DFT results

Compound	Symmetry	Case	Theory	Remark	Result	experimental value
RbKAgAs	#11	-	PBEsol	doubtful	one-third of the trace of the high-frequency dielectric tensor 7.021; zero-frequency electronic refractive index (directional average) 2.650	-
BaSrMgB2S6	#8	+2% biaxial strain in the (100) plane, other dimensions held	r²SCAN+D3(BJ)-ATM	-	one-third of the trace of the high-frequency dielectric tensor 4.568; zero-frequency electronic refractive index (directional average) 2.137	-
Sr3CaSn2O8	#6	-	PBEsol	-	one-third of the trace of the high-frequency dielectric tensor 4.040; zero-frequency electronic refractive index (directional average) 2.010	-
K3Ag3P2	#166	-	PBEsol	doubtful	one-third of the trace of the high-frequency dielectric tensor 8.025; zero-frequency electronic refractive index (directional average) 2.833	-
Bi2S2Se	#71	-	PBEsol	doubtful	one-third of the trace of the high-frequency dielectric tensor 17.04; zero-frequency electronic refractive index (directional average) 4.128	-
ZnIn2SnP4	#121	-	PBEsol	doubtful	one-third of the trace of the high-frequency dielectric tensor 12.09; average lattice thermal conductivity at 300 K 38.92 W/(m·K); lattice thermal conductivity perpendicular to the c axis at 300 K 38.87 W/(m·K); κ_L along the c axis at 300 K 39.03 W/(m·K); isotopically pure lattice thermal conductivity κ_pure at 300 K, averaged over x, y and z 41.55 W/(m·K); zero-frequency electronic refractive index (directional average) 3.477	-
KTaO2	#194	-	PBEsol	doubtful	one-third of the trace of the high-frequency dielectric tensor 7.835; zero-frequency electronic refractive index (directional average) 2.799	-
ZnAu2SiS4	#31	-	PBEsol	-	one-third of the trace of the high-frequency dielectric tensor 8.498; zero-frequency electronic refractive index (directional average) 2.915	-
AlGaSi2O6	P31m	-	r2SCAN	-	one-third of the trace of the high-frequency dielectric tensor 3.128; zero-frequency electronic refractive index (directional average) 1.769; signed birefringence (n_ε − n_ω) 0.016	-
beta-AgAlO2	-	+4.5% uniaxial strain along [001]	PBEsol	doubtful	one-third of the trace of the high-frequency dielectric tensor 4.612; zero-frequency electronic refractive index (directional average) 2.148	-
Li2In2SeS3	C2	-	PBEsol	-	one-third of the trace of the high-frequency dielectric tensor 5.383; zero-frequency electronic refractive index (directional average) 2.320	-
MgTiO3	#62	on the lattice of MgSiO3	SOGGA	-	one-third of the trace of the high-frequency dielectric tensor 6.071; zero-frequency electronic refractive index (directional average) 2.464	unstrained MgTiO3 (geikielite (hexagonal), R-3): refractive index = 2.19 (mean index)
Rb4Pd2SeS3	#8	-	PBEsol	-	one-third of the trace of the high-frequency dielectric tensor 5.910; zero-frequency electronic refractive index (directional average) 2.431	-
ordered Mg0.5Cd0.5S	#122	-	PBEsol	-	one-third of the trace of the high-frequency dielectric tensor 5.008; zero-frequency electronic refractive index (directional average) 2.238; signed birefringence (n_ε − n_ω) 0.002	-
In2Al2P3As	#160	+2% uniaxial strain along [0001]	r2SCAN	doubtful	one-third of the trace of the high-frequency dielectric tensor 8.820; zero-frequency electronic refractive index (directional average) 2.970	-
AgAu3Br3I	Cm	-	PBEsol	-	one-third of the trace of the high-frequency dielectric tensor 5.319; zero-frequency electronic refractive index (directional average) 2.306	-